DFT results

With HSE06, we obtain for Y replacing Al (Y_Al) in wurtzite AlN (charge +1, spin 1/2, about Cs symmetry, nucleus: Al with 4 N at 1.85 to 1.91 Å, 1.91 Å from the atom with the most spin, mean of 2 alike) a ²⁷Al nuclear quadrupole coupling constant (NQCC) of 7.86 MHz, an asymmetry parameter of the electric-field-gradient (EFG) tensor of 0.65, a spin-up minus spin-down electron count in the atom's Voronoi cell of -0.006 electrons, a s-orbital spin population in the atom's PAW sphere of -0.003 electrons, a p contribution to the site's PAW-sphere spin magnetisation of -0.005 electrons and a d contribution to the site's PAW-sphere spin magnetisation of 0.003 electrons.